DFT results

With r2SCAN meta-GGA, we obtain for hexagonal Hf3ZrN4 in P-6m2, #187 a shear modulus of 190 GPa and a Young's modulus of elasticity of 461 GPa.
With r2SCAN meta-GGA, we obtain for a (301)-oriented tetragonal Nb3Ga2 surface in P4/mbm, #127 a surface energy of 2.49 J/m².
With r2SCAN meta-GGA, we obtain for Nb2VRu5B2 in P4/mbm a magnetic moment per atom of 0.00 μB/atom.
Calculations on monoclinic SrZn2(AsO4)2 in P2_1/c, #14 with HSE06 hybrid DFT yield a calculated smallest valence-to-conduction band separation at the same k-point of 5.10 eV, a calculated density of 4.18 g/cm^3 and a ΔE vs. competing phases of -36 meV atom⁻¹.
Calculations on cubic TiCo6Ni in Fm-3m, #225 with r2SCAN meta-GGA yield a shear modulus of 85 GPa and a Young's modulus of elasticity of 222 GPa.
Calculations on a (010)-oriented orthorhombic PdPtB surface in Fdd2, #43 with r2SCAN meta-GGA yield a work function of 5.40 eV.
Calculations on the (110) surface of NaGeSbO5 in C2/c with r2SCAN+rVV10 yield a surface energy of 1.41 J/m².
Calculations on Ga2GeO5 in P21/c with r2SCAN+rVV10 yield a pressure coefficient of the mean refractive index of 0.54 10⁻³ per GPa, a highest photoelastic stress coefficient of 5.81 per TPa, a highest AO figure of merit for longitudinal acoustic waves of 0.78 10⁻¹⁵ s³/kg and a highest value of the Brillouin figure n⁷p²/(ρv) of 20.5 10⁻⁹ m² s/kg.